DFT results

| compound | symmetry | case | functional | remark | result |
|---|---|---|---|---|---|
| CH3CH2CH2CH/Al3Sc(111) with mixed Al/Sc termination | - | - | r2SCAN+rVV10//rev-vdW-DF2 | the same calculation in rev-vdW-DF2 missed its lab check | reaction energy of formation from gaseous CH4 and gaseous H2 2.41 eV |
| Si | - | v_Si–H_i, spin magnetic moments of 1 and 2 μB in charge states 0 and -1, respectively | DFT-r2SCAN | the spin is unsure; this method missed its lab check | (−1/0) acceptor level above the valence band 0.55 eV; (−1/0) acceptor level below the conduction band 0.23 eV |
| InGaZnO4 | P2/m, no. 10 | Se_O, Ga and Zn ordered in rows, charge +1, spin 1/2, on the O site with 2 Ga and 2 Zn at a mean 2.03 Å, about Cs symmetry, nucleus: Ga with 3 O at 1.81 to 1.88 Å and 1 Se at 2.33 Å, 2.33 Å from the atom with the most spin, mean of 2 alike | r2SCAN on HSE06 geometries | this charge is never the stable one; the isotropic part lacks core polarization; in a test radical the isotropic part was over 25% off the all-electron value | ⁶⁹Ga isotropic hyperfine coupling -37.0 MHz; b(⁶⁹Ga) (axial hf term, A∥ = a + 2b) -1.38 MHz |
| Si-rich hydrogenated amorphous silicon nitride (a-SiN:H, 13 at.% H, Si52N56H16 supercell) | - | reaction Si-N + H2 → Si-H + H-N of one molecule with one Si-N bond, one scissile bond of 1.85 Å selected for a low-lying transition state, with 4 N around the target Si and 3 Si around the leaving N, whose other bonds are at 110° and 131° to it | r2SCAN on r2SCAN+rVV10 geometries | barely checked against measurements; the glass is a bond-switching model; probably about 0.2 eV too low, to judge by coupled cluster on molecules | saddle-point energy (isolated molecule + pristine glass taken as zero) 1.30 eV; activation energy E_a from the lowest-energy pre-reaction state at the bond 1.31 eV |
| an isolated pair of neutral H and In atoms | - | lowest electronic state found, relative to the separate atoms | scalar-relativistic r2SCAN | not checked against measurements | two-body interaction energy at 0.05 Å separation 9180.9 eV; two-body interaction energy at 0.07 Å separation 5733.3 eV; two-body interaction energy at 0.1 Å separation 3333.0 eV; two-body interaction energy at 0.125 Å separation 2302.8 eV; two-body interaction energy at 0.15 Å separation 1675.1 eV; two-body interaction energy at 0.2 Å separation 993.4 eV |
| vacant O site near the interface of (001)-oriented monoclinic HfO2 on amorphous SiO2 | - | 2.5 Å into the monoclinic HfO2 from interface 1, total charge 0, reaction: among the atoms of the O vacancy + H2, a step that breaks Hf-H and forms Hf-H and Hf-H | RPBE | one path at one site in one model; a more direct path may be much lower; the start was held apart, and is no minimum; a doubtful saddle; no saddle lies above both ends; not checked against measurements | forward reaction barrier 0.00 eV |
| solid In(C7H13N2)(Me)2 (C7H13N2 has SMILES CN=C(C)C=C(C)[N-]C) | - | molecular crystal, space group P21212, hypothetical packing copied from the Al analogue | r2SCAN+rVV10//rev-vdW-DF2 | the same calculation in rev-vdW-DF2 missed its lab check on differences between like compounds; melting and decomposition are ignored; the real compound may be bridged, and far less volatile; a very soft mode may overstate the entropy and pressure | log10 of the 25 °C saturation vapor pressure in Pa -0.8; log10 of the 75 °C saturation vapor pressure in Pa 1.7; log10 of the 125 °C saturation vapor pressure in Pa 3.5; sublimation point at 1 Torr 359 K |
| wurtzite AlN | P63mc | interstitial Na, in the lowest form on its migration path | DFT-PBEsol | depends on the cell's size; not checked against measurements | algebraically smallest eigenvalue of P_ij, the elastic dipole tensor, in the +1 charge state with E_F at the valence-band edge (positive if the crystal expands) 11.2 eV; median eigenvalue of P_ij for q = +1 and E_F = E_v (positive = lattice expansion) 11.2 eV; most positive principal value of the elastic dipole tensor for charge state +1, Fermi level pinned at the VBM (positive for an expansive defect) 15.5 eV |
| Mn_3/m-HfO2(-111) (clean surface) | - | minimum-energy surface-parallel geometry | r2SCAN+rVV10 | - | minimum intra-cluster Mn-Mn bond length 2.55 Å; shortest distance to a surface O atom 1.96 Å; cluster net charge from Bader analysis 0.93 e; net spin magnetisation of the cluster by Hirshfeld partitioning 4.8 μB; adhesion energy of the cluster to the support, without cluster relaxation energy (positive = attractive) 4.49 eV |
| one lithium atom on free-standing monolayer 1H-MoTe2 with oxygen in place of one tellurium of the upper face | - | relaxed adsorption geometry, approach from above, periodic sheet of 63 atoms | HSE06+rVV10 on r2SCAN+rVV10 geometries | - | absolute HOMO level on the vacuum scale, atom side -4.61 eV; ε_LUMO relative to E_vac on the atom's side -3.65 eV |
| gas-phase reaction Sc(Me-amd)Cp2 → ScCp2 + Me-amd | - | Me-amd: N,N'-dimethylacetamidinate | a collision-limit estimate on ωB97M-V//PBE0-D3(BJ) with Lindemann falloff | not checked against measurements; unsure, as CCSD(T) disagrees | log10 of the upper-bound first-order rate constant (s⁻¹) at 300 °C under 100 Pa of N2 -18.8 |
| B in place of one N atom 2.1 Å below the TiN(100) surface | - | - | rev-vdW-DF2 | - | Δz of B from the topmost clean-surface atoms (positive outward) -2.11 Å; deviation of the boron atom from the regular lattice position 0.03 Å; distance between B and the closest Ti atom 2.06 Å; Bader effective charge of B -1.55 e; maximum host-atom displacement Δr_max 0.12 Å |